DFT results

[r2SCAN+U] rhombohedral NiHfF6 [R-3], calculated at 600 K: phononic part of the thermal conductivity for heat flow along the crystallographic a axis = 2.0 W m⁻¹ K⁻¹, lattice contribution to the b-axis thermal conductivity = 2.0 W m⁻¹ K⁻¹, κ_L along c = 2.7 W m⁻¹ K⁻¹
[DFT (r2SCAN)] orthorhombic Pd2Al [Pnma], calculated at 600 K (remark: metallic, and in good metals electrons carry most of the heat; the lattice part leaves out scattering by electrons, so may be too high): phononic part of the thermal conductivity for heat flow along the crystallographic a axis = 1.6 W m⁻¹ K⁻¹, lattice contribution to the b-axis thermal conductivity = 1.9 W m⁻¹ K⁻¹, κ_L along c = 1.7 W m⁻¹ K⁻¹
[r2SCAN+U] trigonal Ba3Fe2NbO9 [P-3m1], calculated at 300 K (remark: metallic, and in good metals electrons carry most of the heat; the lattice part leaves out scattering by electrons, so may be too high): lattice thermal conductivity κ_L = 4.1 W m⁻¹ K⁻¹, isotopically pure lattice thermal conductivity = 4.1 W m⁻¹ K⁻¹, lattice thermal conductivity of a polycrystal with 100 nm grains = 3.4 W m⁻¹ K⁻¹, lattice thermal diffusivity (D_lat) = 1.5 mm²/s, constant-volume heat capacity = 2.67 MJ/(m³ K), heat-capacity-weighted anharmonic phonon linewidth as a percentage of frequency = 4.8
[r2SCAN+rVV10] triclinic NiGa2Te4 [P1], calculated at 600 K: lattice thermal conductivity κ_L = 1.3 W m⁻¹ K⁻¹, isotopically pure lattice thermal conductivity = 1.3 W m⁻¹ K⁻¹, lattice thermal conductivity of a polycrystal with 100 nm grains = 1.0 W m⁻¹ K⁻¹, lattice thermal diffusivity (D_lat) = 0.88 mm²/s, constant-volume heat capacity = 1.43 MJ/(m³ K), heat-capacity-weighted anharmonic phonon linewidth as a percentage of frequency = 3.1
[DFT (r2SCAN)] Zn2PdO4 [P4122], at 600 K: phononic part of the thermal conductivity for heat flow along the crystallographic a axis = 8.0 W m⁻¹ K⁻¹, lattice contribution to the b-axis thermal conductivity = 8.0 W m⁻¹ K⁻¹, κ_L along c = 9.2 W m⁻¹ K⁻¹
[r2SCAN+U] orthorhombic BaEr2NiO5 [Immm], calculated at 300 K: lattice thermal conductivity κ_L = 3.5 W m⁻¹ K⁻¹, isotopically pure lattice thermal conductivity = 3.5 W m⁻¹ K⁻¹, lattice thermal conductivity of a polycrystal with 100 nm grains = 2.8 W m⁻¹ K⁻¹, lattice thermal diffusivity (D_lat) = 1.4 mm²/s, constant-volume heat capacity = 2.59 MJ/(m³ K), heat-capacity-weighted anharmonic phonon linewidth as a percentage of frequency = 4.6
[DFT (r2SCAN)] alpha-zinc diphosphide, calculated at 600 K: lattice thermal conductivity κ_L = 8.9 W m⁻¹ K⁻¹, isotopically pure lattice thermal conductivity = 9.1 W m⁻¹ K⁻¹, lattice thermal conductivity of a polycrystal with 100 nm grains = 3.6 W m⁻¹ K⁻¹, lattice thermal diffusivity (D_lat) = 4.4 mm²/s, constant-volume heat capacity = 2.02 MJ/(m³ K), heat-capacity-weighted anharmonic phonon linewidth as a percentage of frequency = 1.8
[r2SCAN+rVV10] Rb3Sc3HfSe8 [R-3m], at 300 K: lattice thermal conductivity κ_L = 1.9 W m⁻¹ K⁻¹, isotopically pure lattice thermal conductivity = 1.9 W m⁻¹ K⁻¹, lattice thermal conductivity of a polycrystal with 100 nm grains = 1.4 W m⁻¹ K⁻¹, lattice thermal diffusivity (D_lat) = 1.3 mm²/s, constant-volume heat capacity = 1.40 MJ/(m³ K), heat-capacity-weighted anharmonic phonon linewidth as a percentage of frequency = 1.9
[DFT (r2SCAN)] hexagonal La3ZnAlS7 [P6_3], calculated at 600 K: phononic part of the thermal conductivity for heat flow along the crystallographic a axis = 0.88 W m⁻¹ K⁻¹, lattice contribution to the b-axis thermal conductivity = 0.88 W m⁻¹ K⁻¹, κ_L along c = 1.2 W m⁻¹ K⁻¹
[DFT (r2SCAN)] GdAlO3 perovskite [Pnma], at 300 K: phononic part of the thermal conductivity for heat flow along the crystallographic a axis = 8.7 W m⁻¹ K⁻¹, lattice contribution to the b-axis thermal conductivity = 9.9 W m⁻¹ K⁻¹, κ_L along c = 11 W m⁻¹ K⁻¹
[DFT (r2SCAN)] orthorhombic Y3ONTe2 [Pnma], calculated at 600 K: lattice thermal conductivity κ_L = 1.4 W m⁻¹ K⁻¹, isotopically pure lattice thermal conductivity = 1.5 W m⁻¹ K⁻¹, lattice thermal conductivity of a polycrystal with 100 nm grains = 1.3 W m⁻¹ K⁻¹, lattice thermal diffusivity (D_lat) = 0.84 mm²/s, constant-volume heat capacity = 1.71 MJ/(m³ K), heat-capacity-weighted anharmonic phonon linewidth as a percentage of frequency = 3.2
[r2SCAN+rVV10] monoclinic CaCuMnTe3 [P2_1/m], calculated at 300 K (remark: metallic, and in good metals electrons carry most of the heat; the lattice part leaves out scattering by electrons, so may be too high): lattice thermal conductivity κ_L = 1.0 W m⁻¹ K⁻¹, isotopically pure lattice thermal conductivity = 1.0 W m⁻¹ K⁻¹, lattice thermal conductivity of a polycrystal with 100 nm grains = 0.85 W m⁻¹ K⁻¹, lattice thermal diffusivity (D_lat) = 0.66 mm²/s, constant-volume heat capacity = 1.58 MJ/(m³ K), heat-capacity-weighted anharmonic phonon linewidth as a percentage of frequency = 4.5
[DFT (r2SCAN)] Gd3InO6 [Cmc21], at 300 K: phononic part of the thermal conductivity for heat flow along the crystallographic a axis = 3.5 W m⁻¹ K⁻¹, lattice contribution to the b-axis thermal conductivity = 3.8 W m⁻¹ K⁻¹, κ_L along c = 5.2 W m⁻¹ K⁻¹
[DFT (r2SCAN)] CuNb3O8 [P21/c], at 300 K: phononic part of the thermal conductivity for heat flow along the crystallographic a axis = 1.9 W m⁻¹ K⁻¹, lattice contribution to the b-axis thermal conductivity = 2.5 W m⁻¹ K⁻¹, κ_L along c = 1.7 W m⁻¹ K⁻¹
[DFT (r2SCAN)] Mg2B24C [P-4n2], at 600 K: phononic part of the thermal conductivity for heat flow along the crystallographic a axis = 4.9 W m⁻¹ K⁻¹, lattice contribution to the b-axis thermal conductivity = 4.9 W m⁻¹ K⁻¹, κ_L along c = 8.2 W m⁻¹ K⁻¹
[r2SCAN+rVV10] trigonal BiSiTe3 [P-31m], calculated at 600 K: lattice thermal conductivity κ_L = 1.1 W m⁻¹ K⁻¹, isotopically pure lattice thermal conductivity = 1.1 W m⁻¹ K⁻¹, lattice thermal conductivity of a polycrystal with 100 nm grains = 0.84 W m⁻¹ K⁻¹, lattice thermal diffusivity (D_lat) = 0.92 mm²/s, constant-volume heat capacity = 1.21 MJ/(m³ K), heat-capacity-weighted anharmonic phonon linewidth as a percentage of frequency = 3.3
[r2SCAN+U] monoclinic MnTaO4 [C2/m], calculated at 300 K: lattice thermal conductivity κ_L = 7.6 W m⁻¹ K⁻¹, isotopically pure lattice thermal conductivity = 7.6 W m⁻¹ K⁻¹, lattice thermal conductivity of a polycrystal with 100 nm grains = 4.8 W m⁻¹ K⁻¹, lattice thermal diffusivity (D_lat) = 3.1 mm²/s, constant-volume heat capacity = 2.44 MJ/(m³ K), heat-capacity-weighted anharmonic phonon linewidth as a percentage of frequency = 2.7
[r2SCAN+rVV10] monoclinic Ba2GaSbO [P2_1/m], calculated at 600 K: phononic part of the thermal conductivity for heat flow along the crystallographic a axis = 1.1 W m⁻¹ K⁻¹, lattice contribution to the b-axis thermal conductivity = 1.6 W m⁻¹ K⁻¹, κ_L along c = 0.96 W m⁻¹ K⁻¹
[DFT (r2SCAN)] orthorhombic LiMgVO4 [Cmcm], calculated at 300 K: lattice thermal conductivity κ_L = 8.3 W m⁻¹ K⁻¹, isotopically pure lattice thermal conductivity = 8.3 W m⁻¹ K⁻¹, lattice thermal conductivity of a polycrystal with 100 nm grains = 6.2 W m⁻¹ K⁻¹, lattice thermal diffusivity (D_lat) = 3.0 mm²/s, constant-volume heat capacity = 2.79 MJ/(m³ K), heat-capacity-weighted anharmonic phonon linewidth as a percentage of frequency = 3.8
[DFT (r2SCAN)] rhombohedral Mn2GaCr3Se8 [R-3m], calculated at 300 K: lattice thermal conductivity κ_L = 6.9 W m⁻¹ K⁻¹, isotopically pure lattice thermal conductivity = 7.0 W m⁻¹ K⁻¹, lattice thermal conductivity of a polycrystal with 100 nm grains = 3.5 W m⁻¹ K⁻¹, lattice thermal diffusivity (D_lat) = 3.8 mm²/s, constant-volume heat capacity = 1.79 MJ/(m³ K), heat-capacity-weighted anharmonic phonon linewidth as a percentage of frequency = 0.89
[DFT (r2SCAN)] monoclinic AgGeTeO6 [C2/c], calculated at 600 K: lattice thermal conductivity κ_L = 4.6 W m⁻¹ K⁻¹, isotopically pure lattice thermal conductivity = 4.7 W m⁻¹ K⁻¹, lattice thermal conductivity of a polycrystal with 100 nm grains = 3.6 W m⁻¹ K⁻¹, lattice thermal diffusivity (D_lat) = 1.5 mm²/s, constant-volume heat capacity = 3.16 MJ/(m³ K), heat-capacity-weighted anharmonic phonon linewidth as a percentage of frequency = 2.4
[r2SCAN+rVV10] tetragonal RbLiSe [P4/nmm], calculated at 300 K: lattice thermal conductivity κ_L = 2.3 W m⁻¹ K⁻¹, isotopically pure lattice thermal conductivity = 2.4 W m⁻¹ K⁻¹, lattice thermal conductivity of a polycrystal with 100 nm grains = 1.8 W m⁻¹ K⁻¹, lattice thermal diffusivity (D_lat) = 1.6 mm²/s, constant-volume heat capacity = 1.49 MJ/(m³ K), heat-capacity-weighted anharmonic phonon linewidth as a percentage of frequency = 2.6
[DFT (r2SCAN)] monoclinic lanthanum orthophosphate, calculated at 600 K: lattice thermal conductivity κ_L = 2.0 W m⁻¹ K⁻¹, isotopically pure lattice thermal conductivity = 2.0 W m⁻¹ K⁻¹, lattice thermal conductivity of a polycrystal with 100 nm grains = 1.7 W m⁻¹ K⁻¹, lattice thermal diffusivity (D_lat) = 0.69 mm²/s, constant-volume heat capacity = 2.82 MJ/(m³ K), heat-capacity-weighted anharmonic phonon linewidth as a percentage of frequency = 3.6
[DFT (r2SCAN)] NdGa3(BO3)4 [R32], at 600 K: phononic part of the thermal conductivity for heat flow along the crystallographic a axis = 2.7 W m⁻¹ K⁻¹, lattice contribution to the b-axis thermal conductivity = 2.7 W m⁻¹ K⁻¹, κ_L along c = 2.7 W m⁻¹ K⁻¹
[DFT (r2SCAN)] rhombohedral Cu3VTe3Se [R3m], calculated at 600 K: phononic part of the thermal conductivity for heat flow along the crystallographic a axis = 2.7 W m⁻¹ K⁻¹, lattice contribution to the b-axis thermal conductivity = 2.7 W m⁻¹ K⁻¹, κ_L along c = 2.8 W m⁻¹ K⁻¹
[DFT (r2SCAN)] hexagonal La3BeAlS7 [P6_3], calculated at 600 K: phononic part of the thermal conductivity for heat flow along the crystallographic a axis = 1.0 W m⁻¹ K⁻¹, lattice contribution to the b-axis thermal conductivity = 1.0 W m⁻¹ K⁻¹, κ_L along c = 1.8 W m⁻¹ K⁻¹
[r2SCAN+U] FeOF [Pnma], at 300 K: lattice thermal conductivity κ_L = 7.6 W m⁻¹ K⁻¹, isotopically pure lattice thermal conductivity = 7.6 W m⁻¹ K⁻¹, lattice thermal conductivity of a polycrystal with 100 nm grains = 5.6 W m⁻¹ K⁻¹, lattice thermal diffusivity (D_lat) = 2.8 mm²/s, constant-volume heat capacity = 2.73 MJ/(m³ K), heat-capacity-weighted anharmonic phonon linewidth as a percentage of frequency = 2.8
[r2SCAN+U] hexagonal K2Mn3V2O8(CO3) [P6_3/m], calculated at 300 K: lattice thermal conductivity κ_L = 2.3 W m⁻¹ K⁻¹, isotopically pure lattice thermal conductivity = 2.3 W m⁻¹ K⁻¹, lattice thermal conductivity of a polycrystal with 100 nm grains = 2.0 W m⁻¹ K⁻¹, lattice thermal diffusivity (D_lat) = 1.0 mm²/s, constant-volume heat capacity = 2.25 MJ/(m³ K), heat-capacity-weighted anharmonic phonon linewidth as a percentage of frequency = 3.0
[DFT (r2SCAN)] rhombohedral cadmium cyanamide [R-3m], calculated at 300 K: lattice thermal conductivity κ_L = 6.9 W m⁻¹ K⁻¹, isotopically pure lattice thermal conductivity = 7.0 W m⁻¹ K⁻¹, lattice thermal conductivity of a polycrystal with 100 nm grains = 4.7 W m⁻¹ K⁻¹, lattice thermal diffusivity (D_lat) = 3.2 mm²/s, constant-volume heat capacity = 2.18 MJ/(m³ K), heat-capacity-weighted anharmonic phonon linewidth as a percentage of frequency = 4.6
[r2SCAN+U] ErCrTeO6 [P-31c], at 600 K: lattice thermal conductivity κ_L = 6.0 W m⁻¹ K⁻¹, isotopically pure lattice thermal conductivity = 6.0 W m⁻¹ K⁻¹, lattice thermal conductivity of a polycrystal with 100 nm grains = 4.4 W m⁻¹ K⁻¹, lattice thermal diffusivity (D_lat) = 1.9 mm²/s, constant-volume heat capacity = 3.14 MJ/(m³ K), heat-capacity-weighted anharmonic phonon linewidth as a percentage of frequency = 1.7
[DFT (r2SCAN)] BiCu3S4 [Pmn21], at 300 K (remark: metallic, and in good metals electrons carry most of the heat; the lattice part leaves out scattering by electrons, so may be too high): phononic part of the thermal conductivity for heat flow along the crystallographic a axis = 1.3 W m⁻¹ K⁻¹, lattice contribution to the b-axis thermal conductivity = 0.94 W m⁻¹ K⁻¹, κ_L along c = 1.2 W m⁻¹ K⁻¹
[DFT (r2SCAN)] rhombohedral NiGaV3Se8 [R3m], calculated at 600 K: phononic part of the thermal conductivity for heat flow along the crystallographic a axis = 1.6 W m⁻¹ K⁻¹, lattice contribution to the b-axis thermal conductivity = 1.6 W m⁻¹ K⁻¹, κ_L along c = 0.88 W m⁻¹ K⁻¹